First-principles data

Formula  Case  Theory  Remark  Result
vacuum-separated HfO$_{2}$ (111) slab containing 5 cation planes and constructed from the cubic structure (space group Fm-3m)  at -1.5% biaxial strain, bare, held to its symmetry  r2SCAN+rVV10  not checked against measurements; keeps its phase only while its symmetry is held  mean bond length in cation layer 1 (counted from the surface, mean of both faces) 2.171 Å; mean bond length in cation layer 2 (counted from the surface, mean of both faces) 2.170 Å; mean bond length in cation layer 3 (counted from the surface, mean of both faces) 2.175 Å
slab model of the monoclinic ZrO$_{2}$ (111) surface (P21/c, free-standing, 2 cation layers)  with 4 × (O replaced by 2 F) on each face per 49 Å² cell  r2SCAN+rVV10  not checked against measurements  mean bond length in cation layer 1 (counted from the surface, mean of both faces) 2.091 Å
a free-standing (011) film of 8 cation layers cut from polar orthorhombic (Pca21) Hf0.5Zr0.5O2  polar axis c, Hf and Zr in alternate planes, in-plane lattice relaxed, with areas as cut, bare, faces named by its polarization as cut  r2SCAN+rVV10  not checked against measurements; the film left that phase as it relaxed, and what it became depends on the search  mean bond length in cation layer 1 (counted from the polarization's positive face) 2.108 Å; mean bond length in cation layer 2 (counted from the polarization's positive face) 2.137 Å; mean bond length in cation layer 3 (counted from the polarization's positive face) 2.122 Å; mean bond length in cation layer 4 (counted from the polarization's positive face) 2.126 Å; mean bond length in cation layer 5 (counted from the polarization's positive face) 2.126 Å; mean bond length in cation layer 6 (counted from the polarization's positive face) 2.122 Å